Calculated properties

YBiIn2O6 in P-3m1 | PBE | me*: 0.47 m₀
willemite-II silicon nitride, at 15 GPa | r2SCAN | me*: 0.59 m₀ [experiment: Si3N4 (amorphous): electron mass = 0.5 m_e (film, approximate value)]
ordered SrHf0.5Ti0.5O3 in Pmm2, #25 | r2SCAN | me*: 1.34 m₀
ordered Hf0.25Zr0.25Ti0.5O2 in Cm, #8 | PBE (remark: doubtful: the cell may not be fully relaxed) | me*: 0.82 m₀
strontium dicarbide-II in C2/c, #15, -3% uniaxial strain along [001] | optB88-vdW | me*: 0.49 m₀
SnSiC2 in P63mc, +1.5% uniaxial strain along [11-20] | PBEsol | me*: 0.36 m₀
ordered SnZr0.5Ti0.5O3 in Fm-3m, #225 | r2SCAN | me*: 0.26 m₀
ordered MgS0.5Se0.5 in R-3m, #166, +1.2% biaxial strain in the (11-20) plane | PBEsol (remark: doubtful) | me*: 0.31 m₀
ordered Ga0.25Al0.75P0.5As0.5 in Pm, #6 | PBEsol+SOC | me*: 0.22 m₀
GeMgO2 in P21/m, #11 | PW91 (remark: doubtful) | me*: 0.85 m₀
Ag5PS4I2 in Amm2, #38 | PBEsol | me*: 0.19 m₀
WSeTe in P-6m2, -0.75% biaxial strain in the (0001) plane | rev-vdW-DF2 | me*: 0.46 m₀
silicon dioxide (SiO2) in Pna21, #33 | SCAN | me*: 0.54 m₀ [experiment: SiO2 (amorphous): electron mass = 0.5 m_e (film, tunnelling effective mass, thermally grown thin oxide, Fowler-Nordheim tunnelling)]
ordered ScGa0.5Al0.5O3 in P-6m2, #187 | mBJ | me*: 0.69 m₀
ZrSi3O8 in P-4m2, #115 | PBEsol | me*: 0.74 m₀
Ga2AlP2Sb in I-4m2, #119 | PBE | me*: 0.08 m₀
KBiZr2O6 in Fm-3m, #225 | r2SCAN (remark: doubtful) | me*: 0.28 m₀
Ba3CdF8 in Pm-3m, #221 | PBE | me*: 0.59 m₀
gold monochloride (AuCl), 2D sheet | PBE | me*: 2.61 m₀
Ti2Si3C5 in R3m, #160, +0.8% uniaxial strain along [1-100] | r2SCAN (remark: doubtful) | me*: 0.75 m₀
ordered LaGa0.5Al0.5O3 in P4/mmm, #123 | LDA | me*: 0.54 m₀
ordered Sn0.5Ge0.5S0.25Se0.75 in Pm, #6, +3% biaxial strain in the (001) plane, other dimensions held | rVV10 (remark: doubtful) | me*: 0.41 m₀
BaAl2SnO6 in R32, #155, at 2.5 GPa | WC (remark: doubtful: the gap is so narrow that the bands may be inverted) | me*: 0.18 m₀
AgCuBr2 in R3m, #160 | revPBE | me*: 0.22 m₀